DFT results

[VASP (PBEsol, Makov-Payne)] Si center in Al34Ga10B4N48 at +1% lattice strain: depth of the (+/−) level = -0.142 eV, optical ionisation energy = 0.881 eV
[our DFT code (r²SCAN, Freysoldt)] O center in Al12Ga36N48 at +1% lattice strain: depth of the (+/−) level = -0.654 eV, correlation energy U of the defect center = 1.38 eV